Computed values

Task: estimate the r²SCAN result for V2CaO4S (space group P-1, no. 2).
Answer: atomic volume 13.6 Å^3/atom

Task: estimate the HSE06 result for BaBeSi2Te6 (space group I4/mcm).
Answer: calculated Eg (direct) 1.56 eV

Q: What does PBE give for LaMgZn2 (space group Fm-3m)?
A: The ρ_calc is 5.46 g cm⁻³, the energy relative to the most stable decomposition products is -49 meV per atom, the cohesive energy is 2.32 eV per atom and the total DOS at the Fermi energy is 0.45 per eV per atom.

Q: What does r2SCAN+U give for the sodium manganese chloride Na6Mn2Cl11 (space group P-1, no. 2)?
A: The ρ_calc is 2.33 g cm⁻³, the energy relative to the most stable decomposition products is 34 meV per atom and the total DOS at the Fermi energy is 0.51 per eV per atom.

Task: estimate the r2SCAN+rVV10 result for SrOHBr (space group P213, no. 198).
Answer: magnetization M 0.00 μB/atom

Q: What does r2SCAN+rVV10 give for Li4Mg3V2N6 (space group C2/m)?
A: The magnetization M is 0.00 μB/atom.

Task: estimate the r2SCAN+U result for the rubidium cobalt chromium fluoride RbCoCrF6 (space group C2/m, no. 12).
Answer: magnetization M 0.00 μB/atom

Task: estimate the r2SCAN+rVV10 result for NbCu4S4Cl (space group C2, no. 5).
Answer: ρ_calc 4.32 g cm⁻³, energy relative to the most stable decomposition products -4 meV per atom and cohesive energy 4.38 eV per atom